First-principles data

Formula & Symmetry & Method & Result \\
\hline
tetragonal HgCo(SeCN)4 (cobalt mercury selenocyanate) & I-4, #82 & DFT (r2SCAN) & electrons per atom (filled shells, N 2p) 3.8; band centre from the valence band top (filled shells, N 2p) -4.57 eV; electrons per atom (filled shells, Se 4p) 4.2; band centre from the valence band top (filled shells, Se 4p) -2.18 eV \\
tetragonal MoFeNiRh & I-4m2, #119 & DFT (r2SCAN) & electrons per atom (filled shells, Rh 4d) 8.2; band centre from the Fermi level (filled shells, Rh 4d) -3.46 eV \\
tetragonal Fe2Pd3Ag & P4/mmm, #123 & DFT (r2SCAN) & electrons per atom (filled shells, Fe 3d) 6.5; band centre from the Fermi level (filled shells, Fe 3d) -3.40 eV; electrons per atom (filled shells, Pd 4d) 9.4; band centre from the Fermi level (filled shells, Pd 4d) -3.12 eV; electrons per atom (filled shells, Ag 4d) 9.8; band centre from the Fermi level (filled shells, Ag 4d) -4.52 eV \\
monoclinic AgGe2As3 & Cc, #9 & DFT (r2SCAN) & electrons per atom (filled shells, Ag 4d) 9.8; band centre from the Fermi level (filled shells, Ag 4d) -4.64 eV; electrons per atom (filled shells, Ge 4s) 1.4; band centre from the Fermi level (filled shells, Ge 4s) -9.70 eV; electrons per atom (filled shells, Ge 4p) 2.4; electrons per atom (filled shells, As 4s) 1.6 \\